Simulation summary

Within r²SCAN, an O vacancy holding one H in amorphous InGaZnO4 (charge -1, with H bonded to Ga at 1.59 Å, Zn at 1.88 Å, and 2.59 Å from the nearest O) (remark: a learned potential made the glass; this method's wavenumbers just missed their lab check) is found to have a maximum harmonic vibrational wavenumber of H of 1807 cm-1 and a H Bader charge of -0.45 e. A S-on-N substitution (SN) in wurtzite aluminum nitride (P63mc, no. 186) (in its lowest form at each charge) was studied in DD-r²SCAN (remark: not checked against measurements), where its transition level ε(+/0) measured from the VBM equals 5.84 eV, its dε(+1/0)/dP, referenced to the VBM equals 14 meV/GPa and its pressure derivative of the (+1/0) level depth below the conduction-band minimum equals 30 meV/GPa. An O atom (bonded to 4 In at 2.13 to 2.18 Å) in amorphous In-Ga mixed oxide with a molar In-to-Ga ratio of 3:1 (defect-free, quenched sample 1) was studied in HSE06 on r²SCAN geometries (remark: such values missed their lab check; a learned potential made the glass; the sign means little, as η is near 1), where its ¹⁷O quadrupolar coupling constant C_Q equals -2.17 MHz. the reaction Mo((CH3)3CN)2(N(CH3)2)2(NH)* → Mo((CH3)3CN)2(N(CH3)2)(NH)* + N(CH3)2* on Mo/N-terminated β-Mo2N(001) was studied in RPBE//rev-vdW-DF2, where its intrinsic activation energy of the surface step, from the adsorbed reactant equals 0.81 eV. Within r²SCAN-D4//ωB97X-D3(BJ), gaseous SiF2BrI (name: bromodifluoroiodosilane) (remark: not checked against measurements) is found to have an adiabatic electron affinity (AEA) of 1.32 eV and a VDE of the anion of 2.82 eV. Within ωB97M-V//ωB97X-D3(BJ), the gas-phase dissociation ClO2F⁺ (in loosely held pieces) → ClO2 + F⁺ (remark: not checked against measurements) is found to have a D(0 K) of 7.02 eV. a short-circuited W(110)/Hf0.5Zr0.5O2(001)/W(110) capacitor with a polar Pca2_1 film (8 cation planes thick, ordered alloy, bcc W strained to fit the film, abrupt single-domain model, polarization counted from cubic fluorite, with 1/2 F added for each outermost cation at its top interface, polarized toward the top interface) was studied in RPBE on r²SCAN+rVV10 geometries (remark: not checked against measurements), where its out-of-plane internal field E_int in the film (positive if parallel to the polarization) equals 1.4 MV/cm. Within rev-vdW-DF2, SiH2SiH2 adsorbed on Si-terminated ZrSi2(021) (axes c < a < b) is found to have a shortest bond from adsorbate Si to surface Si of 2.33 Å, a shortest Si-Zr distance (adsorbate Si, surface Zr) of 2.98 Å, a shortest H-Zr distance (adsorbate H, surface Zr) of 2.18 Å, a longest Si-H bond length in the adsorbate of 1.57 Å and an intra-adsorbate Si–Si bond length of 2.37 Å. An Al-on-Mg substitution (AlMg) in B1 magnesia (charge +1) was studied in HSE, where its isotropic on-site force constant of Al equals 17.0 eV/Å². the gas-phase dissociative ionization e⁻ + LaBr → La + Br⁺ + 2 e⁻ was studied in r²SCAN-D4//ωB97X-D3(BJ) (remark: not checked against measurements; includes a large, rough spin-orbit shift; a ground state's spin is unsure; an atom's spin-orbit lowering may be too small), where its thermodynamic energy threshold E_thr at 0 K equals 16.31 eV. Within harmonic transition-state theory on optB88-vdW//rev-vdW-DF2, the dissociation of adsorbed C2H4 into adsorbed CH2CH and H on Al/Sc-terminated Al3Sc(111) with 13.8 preadsorbed N atoms per nm² (1.16 nm² cell) (remark: the same calculation in rev-vdW-DF2 missed its lab check on clean surfaces' barriers; the layer has a lower arrangement that the search missed; the barrier may be too high, as the path starts above the reactants' lowest state; the surface itself rearranges; counts from the reactant's rearranged layer; the top may be too high, as its layer is in a higher form than the reactant's; the layer is metastable) is found to have a log10 of the probability of reaction per impinging gas molecule at 300 °C, provided the layer does not block it of -7.5. Within CCSD(T) with measured sublimation enthalpies, the reaction 5/3 AlH3(N(CH3)3)(g) + MoCl5(g) → Mo(s) + 5/3 AlCl3(g) + 5/3 N(CH3)3(g) + 5/2 H2(g) is found to have a ΔH(298 K) of reaction of -6.04 eV.